the Σ11 (113)[1-10] symmetric tilt grain boundary in fcc Cu (pulled along its normal at 0 K with the lateral lattice held, 22-site bicrystal 2.5 Å across at its narrowest with boundaries 12 Å apart, 450 eV cutoff, strain counted from the clean bicrystal's length, tension positive) was studied in RPBE (remark: not fully relaxed), where its normal stress (at 24% strain) equals 11.7 GPa and its normal stress (at 27% strain) equals 11.0 GPa.
Zr substituting for Ni at the Σ5 (310)[001] symmetric tilt grain boundary in CsCl-type NiAl (one Zr atom per 0.52 nm² of boundary, pulled along its normal at 0 K with the lateral lattice held, 112-site bicrystal 5.7 Å across at its narrowest with boundaries 13 Å apart, strain counted from the clean bicrystal's length, tension positive) was studied in r2SCAN meta-GGA (remark: not fully relaxed), where its normal stress (at 16.5% strain) equals 12.3 GPa, its normal stress (at 18% strain) equals 12.1 GPa and its normal stress (at 27% strain) equals 12.6 GPa.
Within GGA-PBEsol, a perfect crystal of hcp Ru (pulled normal to (10-13) at 0 K with the lateral lattice held and no shear, in its smallest cell, which allows no slip, tension positive) is found to have a normal stress (at 0% strain) of -0.4 GPa, a normal stress (at 3% strain) of 17.3 GPa, a normal stress (at 6% strain) of 30.4 GPa, a normal stress (at 9% strain) of 39.4 GPa, a normal stress (at 12% strain) of 42.8 GPa and a normal stress (at 12.75% strain) of 42.4 GPa.
Within GGA-PBEsol, the Σ9 (221)[1-10] symmetric tilt GB in fcc Ag with substitutional Ga (1 Ga/(0.51 nm² GB), tension ⊥ GB, T = 0 K, fixed lateral cell, 80-site bicrystal, min. width 5.8 Å, GB–GB distance 14 Å, ε vs. clean bicrystal length, tension > 0) is found to have a normal stress (at 0% strain) of 1.1 GPa, a normal stress (at 3% strain) of 4.6 GPa, a normal stress (at 6% strain) of 7.0 GPa and a normal stress (at 9% strain) of 8.8 GPa.
Within GGA-PBEsol, K substituting for Au at the Σ7 (321)[-111] symmetric tilt grain boundary in fcc Au (one K atom per 0.32 nm² of boundary, pulled along its normal at 0 K with the lateral lattice held, 44-site bicrystal 5.1 Å across at its narrowest with boundaries 12 Å apart, strain counted from the clean bicrystal's length, tension positive) (remark: not fully relaxed; a rearranged structure's, as it has already given way in part) is found to have a normal stress (at 9% strain) of 1.7 GPa, a normal stress (at 12% strain) of 1.7 GPa, a normal stress (at 21.75% strain) of 5.3 GPa, a normal stress (at 22.5% strain) of 5.4 GPa, a normal stress (at 24% strain) of 5.4 GPa and a normal stress (at 27% strain) of 5.3 GPa.
interstitial O at the (11-21)[1-100] symmetric tilt grain boundary in hcp Ti (one O atom per 0.25 nm² of boundary, pulled along its normal at 0 K with the lateral lattice held, 36-site bicrystal 5.1 Å across at its narrowest with boundaries 13 Å apart, strain counted from the clean bicrystal's length, tension positive) was studied in r2SCAN meta-GGA (remark: a lower structure of the boundary may exist; the cell's two boundaries interact; the boundary hardly binds this guest, so it's unlikely to reach this coverage; a rearranged structure's, as it has already given way in part), where its normal stress (at 30% strain) equals 17.9 GPa.
perfect face-centred cubic Ir (uniaxial extension normal to (112), 0 K, transverse dimensions held constant, no shearing, minimal periodic cell forbids slip, + = tension) was studied in r2SCAN meta-GGA, where its normal stress (at 0% strain) equals -0.2 GPa, its normal stress (at 3% strain) equals 18.4 GPa, its normal stress (at 6% strain) equals 32.1 GPa, its normal stress (at 9% strain) equals 41.5 GPa, its normal stress (at 12% strain) equals 47.2 GPa and its normal stress (at 15% strain) equals 50.0 GPa.